r2SCAN predicts that an intact N2 molecule in the interstitial space of amorphous In–Ga–Zn oxide (In/Ga/Zn = 2/1/1) (charge 0, as an N2 molecule, with N bonded to In at 2.43 Å, and N bonded to no metal) (remark: a learned potential made the glass) has a N-N bond length of 1.097 Å, a highest harmonic wavenumber of the defect's atoms, with the host held of 2345 cm-1 and a mean Bader charge of that N of -0.07 e.

r2SCAN gives molecular N2 at an interstitial site in a-In-Ga-O (In:Ga atomic ratio 1:2) (charge 0, as an N2 molecule, with N bonded to In at 2.56 Å, and N bonded to no metal) (remark: a learned potential made the glass) a N-N bond length of 1.094 Å, a highest harmonic wavenumber of the defect's atoms, with the host held of 2390 cm-1 and a mean Bader charge of that N of -0.04 e.